With r2SCAN+rVV10, we obtain for the clean Mo(100) surface (0.79 nm² surface cell) (remark: r2SCAN+rVV10's magnetism here may be an artefact) an E_vac − EF of 4.15 eV.